1. Zn4CuNi3(104) surface in P4/mmm, non-spin-polarized: r2SCAN meta-GGA work function φ 4.84 eV